When Sc3C2 (#12) is calculated with HISS, the computed band-gap energy is 0.00 eV.